Computed values

Q: What does rev-vdW-DF2 give for the transition state for diffusion of H into the Si-terminated NiSi2(111) surface (the most weakly bound atom of an adsorbed layer of 9.8 H atoms/nm² (5 per cell), with the others left on the surface, between its most stable site up to 2.58 Å deep and that 2.58 to 5.16 Å deep)?
A: The lower transverse-mode frequency of hydrogen in the rigid-lattice approximation is 1265 1/cm and the higher of the two H vibrational frequencies perpendicular to the path (host atoms fixed) is 1397 1/cm.

Q: What does r²SCAN give for one additional H atom incorporated in an amorphous Ti60Ni40 matrix (single supercell, lowest-energy position, d(Ti) = 1.89, 1.90, 1.90, 1.94 Å) (remark: a learned potential made the glass)?
A: The H vibrational frequency (frozen host, lowest of three modes) is 1037 1/cm, the vibrational wavenumber of H in the frozen host (intermediate of three modes) is 1206 1/cm and the highest of the three normal-mode frequencies of hydrogen in a rigid host is 1292 1/cm.